Formula  Space group  Functional  Average distance from the Mg site to the atoms in its nearest-neighbour shell [Å]
ordered Mg2Sn0.5Si0.5O4  C2/m  PBEsol  2.040